DFT results

According to LAK on r2SCAN geometries, a Zn atom (bonded to 4 O; 2.36 Å from the defect) at an O vacancy holding one H (charge +1; as H on metal; the missing O was bonded to 2 Ga and 1 Zn; nearest metals Ga at 1.8 Å, Ga at 2.0 Å, Zn at 2.7 Å, Zn at 2.9 Å and Zn at 3.2 Å) in amorphous InGaZnO₄ cooled from the melt at 3 K/ps (remark: such values missed their lab check; a learned potential made the glass) has a C_Q(⁶⁷Zn) of 34.8 MHz.
According to HSE, Oᵢ-Mg_Si in beta-trisilicon tetranitride (minimum-energy configuration at every charge state) (remark: not checked against measurements) has a defect relaxation volume in charge state -1 at EF = E_VBM of 12.3 Å3 and an Ω_rel for q = -1 with EF at the conduction-band minimum of 10.1 Å3.